Relaxed structures from a DFT study of these cases:
- an O vacancy with added N near the interface of amorphous HfO2 on amorphous Al2O3
- an O vacancy near the interface of amorphous HfO2 on amorphous Al2O3

They can include metastable forms and reference structures, such as a clean host or a free molecule. Learned potentials proposed many of the starting structures, and made any amorphous part.

A periodic cell (Al52Hf40NO157, net moment 1 μB), relaxed in r2SCAN:
250
Lattice="11 0 0 0 11 0 0 0 23.3476" pbc="T T T"
Al 3.341 7.151 0.024
O 0.773 4.506 0.154
Hf 0.077 6.546 0.263
Hf 1.214 9.485 0.327
O 2.437 0.157 0.533
Hf 4.716 2.285 0.451
O 9.682 3.081 0.505
O 3.787 5.442 0.537
O 7.13 7.244 0.644
Hf 8.183 1.841 0.799
Hf 4.522 9.986 0.979
Hf 8.074 8.934 1.059
O 1.768 7.601 1.177
O 10.06 8.223 1.155
O 4.438 7.822 1.342
O 8.606 10.983 1.468
O 7.492 4.974 1.6
O 0.99 1.933 1.668
O 6.329 9.817 1.783
Hf 5.378 5.82 1.865
O 4.421 1.134 2.017
O 5.081 3.751 1.969
O 10.196 5.633 2.023
Hf 0.065 3.757 2.149
O 0.894 9.864 2.342
O 7.067 1.768 2.635
Hf 2.341 0.716 2.746
O 3.45 9.931 2.679
O 1.653 4.421 3.018
Hf 2.894 8.005 3.096
Hf 10.656 8.367 3.153
O 8.447 9.038 3.16
Hf 8.452 5.282 3.341
O 3.912 6.294 3.346
Hf 7.388 10.885 3.344
O 9.54 3.485 3.54
O 6.606 6.473 3.503
Hf 5.277 2.629 3.684
O 1.164 7.195 3.702
O 3.443 1.855 4.11
O 9.426 6.988 4.191
O 1.221 0.871 4.415
O 7.082 4.002 4.35
O 8.922 0.565 4.514
O 4.503 4.252 4.593
Hf 2.585 5.145 4.577
Hf 7.464 7.961 4.749
O 6.337 9.766 4.704
O 3.199 8.488 5.011
O 10.768 9.184 4.988
Hf 8.362 2.527 5.068
O 6.424 1.619 5.226
Hf 10.735 0.144 5.488
O 1.838 3.535 5.542
Hf 5.753 5.575 5.59
O 7.76 6.074 5.751
O 5.717 7.588 5.849
Hf 4.629 9.333 6.029
O 4.154 0.298 6.065
Hf 2.586 1.641 6.066
O 10.079 5.149 6.139
O 1.389 6.11 6.056
Hf 10.547 7.225 6.098
O 10.246 2.103 6.192
O 8.553 8.671 6.23
O 3.844 5.676 6.641
O 1.383 0.061 6.814
O 4.244 2.829 6.85
O 8.108 3.227 6.915
Hf 0.643 4.195 7.035
Hf 5.592 1.325 7.274
O 0.91 8.245 7.359
O 9.868 10.705 7.414
O 6.282 5.039 7.495
Hf 8.417 5.144 7.515
Hf 7.898 9.933 7.579
O 7.665 0.933 7.689
Hf 2.584 7.013 7.672
O 5.854 10.191 7.652
O 1.594 2.491 7.83
O 9.556 6.968 7.848
O 3.692 8.758 7.869
Hf 9.414 1.878 8.127
Hf 4.593 4.223 8.289
O 10.087 3.865 8.414
O 1.481 5.425 8.44
Hf 0.618 10.01 8.374
O 3.838 0.902 8.602
O 5.811 2.693 8.948
O 4.031 6.01 9.268
O 8.372 9.31 9.336
O 10.959 0.899 9.391
Hf 4.268 10.095 9.448
Hf 2.175 1.756 9.639
O 8.395 5.486 9.589
O 3.169 3.618 9.7
O 2.097 10.447 9.722
Hf 9.433 7.39 9.835
O 10.966 8.778 9.91
O 5.727 8.558 9.964
O 8.873 2.315 10.074
O 2.243 7.399 10.053
Hf 2.097 5.316 10.349
O 5.87 0.097 10.355
O 0.781 3.763 10.554
Hf 9.631 4.158 10.575
Hf 4.428 7.319 10.803
Hf 5.519 2.156 10.925
O 10.691 6.148 10.861
Hf 7.198 9.696 11.014
O 3.68 1.453 11.213
Hf 10.177 0.929 11.333
O 8.204 7.821 11.336
O 3.606 9.126 11.252
Hf 1.47 8.985 11.374
O 5.232 3.996 11.494
O 1.271 1.485 11.624
O 8.295 0.253 11.756
O 3.309 5.947 12.071
O 10.945 10.174 12.082
O 5.884 6.687 12.161
O 10.205 2.763 12.251
Al 0.917 3.233 12.264
N 9.097 4.851 12.544
Al 2.73 1.192 12.727
O 6.479 1.875 12.728
Al 10.486 6.216 12.732
Al 5.233 5.158 12.758
O 0.931 7.51 12.78
Al 7.394 7.429 12.9
O 6.816 9.177 12.944
O 0.895 4.958 13.029
O 2.09 10.388 13.191
Al 8.059 1.128 13.397
O 2.297 2.929 13.366
Al 2.334 6.612 13.499
O 4.178 0.605 13.671
O 9.804 0.657 13.715
O 8.976 7.018 13.719
O 6.529 4.468 13.903
Al 0.318 10.621 13.873
O 3.395 8.054 13.972
Al 8.256 4.278 14.077
Al 5.615 1.41 14.213
Al 3.52 9.939 14.25
O 8.536 2.597 14.403
O 4.484 5.586 14.39
O 6.963 0.313 14.622
Al 1.61 4.082 14.686
O 6.619 7.395 14.716
Al 6.771 9.523 14.702
O 0.907 1.174 14.823
Al 10.237 2.053 14.884
Al 4.779 7.392 14.922
O 2.043 5.818 15.097
O 10.874 3.781 15.236
O 5.05 9.414 15.24
O 10.859 9.593 15.23
Al 5.446 4.392 15.29
O 5.264 2.607 15.522
Al 8.368 7.229 15.564
O 8.236 9.117 15.633
O 8.476 5.135 15.695
O 3.05 10.762 15.788
Al 2.199 1.308 16.027
O 2.439 3.162 15.997
O 10.083 6.988 16.179
O 9.764 1.17 16.357
Al 10.329 5.143 16.391
Al 9.324 10.364 16.364
Al 0.09 8.398 16.513
O 4.264 7.125 16.598
Al 2.394 6.231 16.834
O 5.88 4.857 16.936
Al 4.329 10.2 16.975
O 1.659 7.87 17.181
Al 5.608 2.24 17.294
O 0.818 5.415 17.33
O 7.306 2.852 17.42
Al 7.696 4.835 17.351
O 7.463 6.942 17.357
O 5.392 0.544 17.544
Al 8.599 1.663 17.556
O 10.354 9.624 17.642
O 8.042 10.995 17.589
O 2.539 1.503 17.737
Al 5.688 7.441 17.651
Al 2.565 3.341 17.794
O 5.554 9.158 17.832
O 9.602 4.425 17.909
O 3.238 5.094 17.966
O 2.991 10.017 18.212
O 4.474 3.076 18.455
Al 4.95 4.9 18.512
Al 6.746 10.297 18.545
Al 2.132 8.618 18.708
O 1.171 3.479 18.942
Al 0.202 5.004 19.006
O 9.213 2.041 19.144
O 7.648 5.127 19.135
O 5.383 6.548 19.122
Al 2.713 0.467 19.248
Al 8.024 7.003 19.233
Al 10.702 10.33 19.229
O 7.581 8.878 19.386
O 0.877 0.587 19.534
O 9.734 6.947 19.507
Al 8.827 3.824 19.579
O 0.716 8.972 19.706
O 3.091 7.878 19.95
O 1.129 6.228 19.962
O 6.713 0.399 20.076
Al 0.999 2.25 20.194
O 2.757 1.954 20.295
O 5.348 4.432 20.298
Al 3.979 3.177 20.417
O 9.463 10.746 20.389
Al 8.279 1.247 20.501
O 10.274 4.236 20.536
Al 0.024 7.54 20.471
O 3.808 10.619 20.534
O 7.829 3.002 20.825
Al 2.71 6.279 20.781
Al 5.784 6.109 20.959
O 7.295 7.039 20.979
O 2.982 4.502 21.136
Al 7.274 8.783 21.122
Al 4.016 8.861 21.142
Al 5.309 0.292 21.26
O 5.087 2.231 21.436
Al 6.405 3.488 21.638
O 5.686 9.379 21.551
O 4.365 6.951 21.716
O 0.492 2.405 21.906
Al 9.561 10.63 22.137
O 0.104 8.082 22.186
O 8.499 1.018 22.3
Al 10.399 3.876 22.339
O 6.464 5.107 22.378
O 1.971 6.342 22.434
O 8.397 9.314 22.415
O 9.473 5.547 22.729
O 3.144 8.957 22.779
Al 2.528 4.557 22.913
O 0.1 10.951 22.888
O 5.191 0.392 23.045
O 2.846 2.792 23.246
Al 1.363 1.546 23.279
O 6.64 2.741 23.305
Al 7.808 5.73 23.341

A periodic cell (Al52Hf40NO157, net moment 1 μB), relaxed in r2SCAN:
250
Lattice="11 0 0 0 11 0 0 0 23.3476" pbc="T T T"
Al 7.771 5.734 0.009
Al 3.301 7.165 0.035
O 0.745 4.519 0.159
Hf 0.04 6.556 0.264
Hf 1.181 9.504 0.341
Hf 4.685 2.292 0.448
O 2.409 0.171 0.539
O 9.661 3.084 0.521
O 3.748 5.455 0.541
O 7.097 7.255 0.646
Hf 8.159 1.845 0.819
Hf 4.495 9.995 0.99
Hf 8.044 8.946 1.09
O 1.727 7.611 1.189
O 10.023 8.222 1.159
O 4.407 7.83 1.346
O 8.578 10.982 1.477
O 7.471 4.972 1.608
O 0.974 1.943 1.681
O 6.297 9.828 1.808
Hf 5.353 5.82 1.858
O 4.4 1.132 2.012
O 5.052 3.751 1.963
O 10.176 5.636 2.027
Hf 0.05 3.768 2.154
O 0.847 9.879 2.345
O 7.049 1.765 2.626
O 3.408 9.925 2.677
Hf 2.328 0.721 2.752
O 1.636 4.418 3.036
Hf 2.869 7.988 3.096
Hf 10.628 8.362 3.15
O 8.42 9.036 3.175
O 3.881 6.272 3.328
Hf 8.424 5.268 3.36
Hf 7.351 10.887 3.382
O 9.525 3.474 3.539
O 6.577 6.453 3.5
Hf 5.278 2.623 3.667
O 1.132 7.201 3.727
O 3.457 1.833 4.122
O 9.409 6.976 4.181
O 1.24 0.84 4.434
O 7.06 3.954 4.35
O 8.943 0.533 4.486
O 4.503 4.234 4.601
Hf 2.603 5.11 4.586
Hf 7.453 7.926 4.742
O 6.312 9.72 4.713
Hf 8.372 2.487 5.044
O 3.206 8.455 4.999
O 10.753 9.153 4.998
O 6.434 1.529 5.146
Hf 10.747 0.107 5.49
O 1.863 3.491 5.54
Hf 5.749 5.523 5.638
O 7.771 6.014 5.709
O 5.729 7.534 5.872
Hf 4.633 9.267 6.03
O 4.147 0.233 6.067
Hf 2.606 1.61 6.077
O 10.119 5.12 6.11
O 1.428 6.064 6.062
Hf 10.606 7.191 6.074
O 10.27 2.063 6.161
O 8.53 8.626 6.229
O 3.887 5.63 6.7
O 1.401 0.016 6.824
O 4.286 2.781 6.891
O 8.127 3.191 6.882
Hf 0.669 4.145 7.028
Hf 5.613 1.235 7.2
O 0.955 8.208 7.334
O 9.891 10.633 7.422
O 7.7 0.849 7.523
O 6.346 5.005 7.524
Hf 8.468 5.123 7.472
Hf 7.913 9.856 7.595
Hf 2.596 6.945 7.719
O 5.87 10.116 7.675
O 1.606 2.434 7.825
O 9.617 6.958 7.831
O 3.719 8.688 7.868
Hf 9.416 1.806 8.07
O 10.088 3.808 8.381
Hf 4.739 4.134 8.41
O 1.476 5.353 8.439
Hf 0.65 9.941 8.369
O 3.866 0.801 8.653
O 5.909 2.485 8.849
O 4.086 5.948 9.318
O 10.998 0.839 9.365
O 8.383 9.256 9.377
Hf 4.289 9.948 9.443
O 8.424 5.5 9.518
Hf 2.205 1.677 9.618
O 3.19 3.538 9.659
O 2.126 10.354 9.749
O 2.189 7.325 9.944
Hf 9.429 7.346 9.857
O 10.978 8.714 9.924
O 8.842 2.211 9.97
O 5.785 8.476 10.032
Hf 2.18 5.247 10.328
O 5.872 0.004 10.387
Hf 9.626 4.056 10.489
O 0.802 3.772 10.565
Hf 5.555 2.006 10.806
O 5.543 4.041 10.871
Hf 4.552 7.145 10.9
O 10.551 6.069 10.999
Hf 7.236 9.639 11.067
O 3.696 1.511 11.232
O 3.634 8.962 11.246
Hf 10.195 0.826 11.283
Hf 1.514 8.888 11.36
O 8.356 7.877 11.478
O 1.273 1.443 11.598
O 8.264 0.275 11.765
O 3.198 5.975 12.026
O 10.144 2.677 12.096
N 8.319 4.492 12.103
Al 6.468 4.759 12.13
O 6.128 6.517 12.079
O 10.976 10.113 12.117
Al 0.851 3.166 12.242
Al 2.739 1.213 12.725
O 6.474 2.087 12.652
Al 10.719 6.276 12.77
O 1.1 7.453 12.841
Al 7.486 7.362 12.984
O 6.833 9.117 13.003
O 0.621 4.773 13.103
O 2.122 10.465 13.23
Al 8.118 1.331 13.317
O 2.231 2.914 13.368
O 4.25 0.65 13.631
O 9.05 6.411 13.585
Al 2.714 6.626 13.642
O 9.813 0.728 13.702
O 6.541 4.562 13.922
Al 0.33 10.672 13.884
Al 8.346 4.544 14.042
O 3.531 8.205 14.006
Al 5.624 1.57 14.156
O 8.608 2.795 14.319
Al 3.578 10.033 14.266
O 7.004 0.488 14.519
O 4.339 5.858 14.501
Al 1.502 4.101 14.682
Al 6.817 9.725 14.674
O 6.731 7.315 14.75
O 0.858 1.208 14.897
Al 10.206 2.112 14.927
Al 4.88 7.526 15.024
O 1.918 5.853 15.083
Al 5.327 4.589 15.168
O 10.819 9.636 15.226
O 5.164 9.509 15.31
O 5.194 2.764 15.422
O 10.813 3.815 15.354
O 8.213 9.186 15.624
O 8.414 5.202 15.814
O 3.085 10.845 15.783
Al 8.194 7.311 15.886
Al 2.186 1.365 16.041
O 2.391 3.219 15.995
O 9.965 7.077 16.225
O 9.657 1.214 16.348
Al 9.314 10.417 16.363
Al 10.242 5.19 16.453
Al 0.044 8.45 16.515
O 4.273 7.332 16.686
Al 2.281 6.269 16.82
O 5.827 4.891 16.898
Al 4.33 10.307 17.014
Al 5.504 2.372 17.192
O 1.611 7.925 17.165
Al 7.613 4.675 17.345
O 5.327 0.695 17.44
O 7.241 2.855 17.377
O 0.726 5.506 17.366
O 7.34 7.162 17.482
Al 8.514 1.663 17.578
O 10.331 9.688 17.646
O 8.003 10.988 17.61
O 2.489 1.563 17.751
Al 2.526 3.4 17.79
Al 5.591 7.609 17.812
O 3.185 5.176 17.918
O 9.582 4.393 17.956
O 5.49 9.319 18.028
O 2.936 10.08 18.203
O 4.404 3.163 18.433
Al 4.894 4.977 18.477
Al 2.102 8.665 18.698
Al 6.807 10.3 18.671
O 1.158 3.544 18.961
Al 0.154 5.047 19.039
O 7.603 5.14 19.083
O 9.129 2.064 19.152
O 5.306 6.585 19.186
Al 10.678 10.379 19.244
Al 2.676 0.516 19.254
Al 7.989 7.004 19.27
O 0.843 0.64 19.55
O 9.706 6.918 19.522
O 7.612 8.897 19.488
Al 8.807 3.856 19.6
O 0.672 9 19.696
O 1.101 6.264 19.978
O 3.05 7.925 19.953
O 6.69 0.448 20.106
Al 0.986 2.306 20.208
O 2.739 1.995 20.302
O 5.344 4.446 20.291
Al 3.965 3.216 20.404
O 9.44 10.789 20.406
Al 8.255 1.289 20.543
Al 10.991 7.569 20.474
O 3.77 10.652 20.543
O 10.256 4.247 20.558
Al 2.678 6.319 20.792
O 7.828 3.056 20.876
Al 5.72 6.109 20.995
O 7.252 7.012 21.001
O 2.969 4.54 21.133
Al 7.237 8.753 21.199
Al 3.971 8.898 21.152
Al 5.272 0.32 21.267
O 5.058 2.256 21.439
O 5.65 9.391 21.555
Al 6.375 3.506 21.659
O 4.315 6.978 21.731
O 0.468 2.424 21.918
O 0.065 8.103 22.188
Al 9.53 10.639 22.152
O 8.467 1.026 22.321
Al 10.366 3.883 22.36
O 6.392 5.117 22.424
O 1.931 6.36 22.442
O 8.373 9.319 22.443
O 9.433 5.552 22.737
O 3.106 8.974 22.792
Al 2.498 4.573 22.911
O 0.07 10.968 22.898
O 5.16 0.4 23.047
O 2.817 2.808 23.243
Al 1.337 1.561 23.289
O 6.614 2.739 23.314

A periodic cell (Al52Hf40NO157, charge +1), relaxed in r2SCAN:
250
Lattice="11 0 0 0 11 0 0 0 23.3476" pbc="T T T"
Al 7.772 5.727 0.007
Al 3.298 7.162 0.035
O 0.743 4.514 0.158
Hf 0.04 6.554 0.261
Hf 1.187 9.5 0.339
Hf 4.682 2.284 0.449
O 2.412 0.168 0.541
O 9.659 3.083 0.521
O 3.747 5.452 0.542
O 7.103 7.249 0.65
Hf 8.159 1.844 0.816
Hf 4.503 9.99 0.996
Hf 8.049 8.939 1.087
O 1.729 7.608 1.188
O 10.034 8.227 1.16
O 4.408 7.829 1.344
O 8.581 10.983 1.484
O 7.469 4.968 1.609
O 0.97 1.938 1.675
O 6.305 9.82 1.815
Hf 5.353 5.817 1.855
O 4.403 1.13 2.017
O 5.053 3.749 1.961
O 10.172 5.632 2.023
Hf 0.052 3.762 2.152
O 0.865 9.879 2.348
O 7.054 1.77 2.635
Hf 2.326 0.718 2.746
O 3.421 9.927 2.69
O 1.641 4.42 3.023
Hf 2.875 7.994 3.097
Hf 10.642 8.368 3.151
O 8.438 9.04 3.175
Hf 8.438 5.275 3.346
O 3.894 6.282 3.333
Hf 7.374 10.893 3.369
O 6.589 6.459 3.509
O 9.534 3.484 3.552
Hf 5.273 2.625 3.667
O 1.143 7.197 3.724
O 3.448 1.842 4.114
O 9.425 6.98 4.186
O 1.229 0.855 4.428
O 7.07 3.977 4.358
O 8.941 0.56 4.507
O 4.504 4.245 4.586
Hf 2.595 5.124 4.572
Hf 7.47 7.94 4.742
O 6.342 9.744 4.726
O 3.208 8.445 5.012
O 10.77 9.17 4.996
Hf 8.372 2.514 5.062
O 6.434 1.571 5.177
Hf 10.742 0.125 5.49
O 1.85 3.507 5.537
Hf 5.767 5.549 5.588
O 7.783 6.04 5.728
O 5.738 7.555 5.864
Hf 4.639 9.287 6.017
O 4.142 0.247 6.061
Hf 2.599 1.621 6.059
O 10.108 5.136 6.149
O 1.419 6.079 6.061
Hf 10.591 7.206 6.079
O 10.281 2.09 6.2
O 8.563 8.635 6.226
O 3.885 5.632 6.675
O 1.397 0.04 6.827
O 4.262 2.787 6.835
O 8.147 3.219 6.91
Hf 0.67 4.16 7.027
Hf 5.609 1.261 7.199
O 0.944 8.221 7.347
O 9.888 10.658 7.423
O 6.335 5.023 7.496
Hf 8.449 5.144 7.498
O 7.697 0.88 7.556
Hf 7.913 9.883 7.567
Hf 2.603 6.973 7.692
O 5.868 10.141 7.663
O 1.636 2.47 7.846
O 9.598 6.97 7.851
O 3.72 8.716 7.862
Hf 9.409 1.839 8.096
Hf 4.685 4.174 8.288
O 10.113 3.845 8.438
O 1.521 5.363 8.432
Hf 0.646 9.971 8.362
O 3.865 0.844 8.645
O 5.873 2.557 8.815
O 4.101 5.956 9.294
O 8.384 9.269 9.344
O 10.97 0.862 9.38
Hf 4.295 10 9.421
Hf 2.217 1.714 9.632
O 8.427 5.502 9.582
O 3.287 3.556 9.716
O 2.123 10.396 9.741
Hf 9.451 7.383 9.841
O 0.001 8.722 9.92
O 8.826 2.289 10.008
O 2.263 7.355 9.963
O 5.778 8.51 10.013
O 5.898 0.067 10.337
Hf 2.203 5.248 10.318
O 0.85 3.721 10.539
Hf 9.667 4.098 10.503
Hf 5.556 2.077 10.786
O 10.685 6.067 10.886
Hf 4.503 7.199 10.856
O 5.807 4.054 10.975
Hf 7.223 9.679 11.014
O 3.707 1.521 11.247
O 3.649 9.032 11.242
Hf 10.204 0.85 11.299
Hf 1.541 8.933 11.353
O 8.355 7.931 11.452
O 1.274 1.427 11.621
O 8.293 0.258 11.746
O 3.23 5.964 12.011
O 10.145 2.731 12.12
O 6.079 6.602 12.108
O 10.982 10.115 12.101
Al 0.883 3.144 12.235
Al 6.564 4.915 12.22
N 8.548 4.934 12.45
Al 10.851 6.24 12.641
Al 2.755 1.188 12.73
O 6.491 1.984 12.652
O 1.134 7.46 12.822
Al 7.433 7.458 12.917
O 6.82 9.178 12.983
O 0.713 4.772 13.052
O 9.042 6.26 13.219
O 2.127 10.425 13.222
Al 8.093 1.219 13.325
O 2.247 2.884 13.382
O 4.248 0.611 13.639
Al 2.747 6.594 13.63
O 9.829 0.696 13.683
O 6.505 4.448 13.944
Al 0.341 10.636 13.871
O 3.55 8.174 13.991
Al 5.622 1.534 14.155
Al 8.258 4.305 14.209
Al 3.585 9.998 14.265
O 8.562 2.63 14.392
O 4.37 5.832 14.494
O 6.989 0.448 14.566
Al 1.516 4.075 14.671
O 6.802 7.307 14.7
Al 6.804 9.705 14.682
O 0.873 1.166 14.889
Al 10.227 2.045 14.925
Al 4.891 7.501 15.02
O 1.939 5.824 15.071
Al 5.282 4.526 15.195
O 10.812 9.608 15.212
O 10.787 3.795 15.28
O 5.168 9.45 15.317
O 5.171 2.704 15.451
O 8.203 9.187 15.643
O 8.406 5.156 15.792
O 3.099 10.812 15.785
Al 8.162 7.36 15.938
Al 2.196 1.333 16.04
O 2.368 3.193 15.999
O 9.94 7.05 16.114
O 9.703 1.185 16.378
Al 10.236 5.155 16.423
Al 9.317 10.403 16.388
Al 0.041 8.417 16.489
O 4.272 7.291 16.676
Al 2.282 6.243 16.813
O 5.829 4.865 16.899
Al 4.315 10.277 17.038
Al 5.511 2.32 17.218
O 1.604 7.898 17.155
O 0.703 5.498 17.34
O 7.245 2.829 17.375
Al 7.613 4.652 17.361
O 5.354 0.639 17.488
O 7.319 7.137 17.488
Al 8.537 1.654 17.586
O 10.325 9.632 17.643
O 8.015 10.981 17.622
O 2.512 1.533 17.746
Al 2.529 3.367 17.794
Al 5.563 7.58 17.828
O 9.556 4.375 17.925
O 3.178 5.142 17.905
O 5.472 9.283 18.036
O 2.917 10.056 18.206
O 4.409 3.134 18.435
Al 4.889 4.943 18.483
Al 2.086 8.639 18.698
Al 6.776 10.31 18.657
O 1.139 3.524 18.936
Al 0.15 5.038 19.028
O 7.6 5.13 19.093
O 9.138 2.06 19.162
O 5.289 6.553 19.191
Al 10.669 10.355 19.239
Al 2.666 0.496 19.262
Al 7.981 6.997 19.286
O 0.831 0.626 19.531
O 9.705 6.903 19.495
O 7.595 8.891 19.475
Al 8.803 3.845 19.61
O 0.665 8.983 19.698
O 3.05 7.913 19.948
O 1.103 6.255 19.959
O 6.687 0.441 20.111
Al 0.965 2.293 20.196
O 2.72 1.988 20.294
O 5.337 4.426 20.297
Al 3.953 3.2 20.421
O 9.435 10.773 20.401
Al 8.253 1.277 20.546
O 10.257 4.249 20.547
Al 10.983 7.55 20.47
O 3.765 10.646 20.541
Al 2.675 6.311 20.791
O 7.825 3.045 20.88
Al 5.713 6.096 21.002
O 7.243 7.011 21.001
O 2.96 4.533 21.131
Al 7.23 8.757 21.191
Al 3.966 8.89 21.15
Al 5.268 0.309 21.273
O 5.048 2.241 21.446
O 5.643 9.386 21.553
Al 6.37 3.494 21.661
O 4.311 6.97 21.731
O 0.457 2.418 21.91
Al 9.534 10.628 22.148
O 0.052 8.087 22.18
O 8.474 1.017 22.323
Al 10.365 3.88 22.358
O 6.393 5.109 22.423
O 1.927 6.355 22.439
O 8.368 9.315 22.441
O 9.433 5.546 22.731
O 3.102 8.969 22.789
Al 2.495 4.569 22.913
O 0.075 10.959 22.89
O 5.164 0.391 23.052
O 2.814 2.803 23.239
Al 1.334 1.556 23.282
O 6.61 2.731 23.314
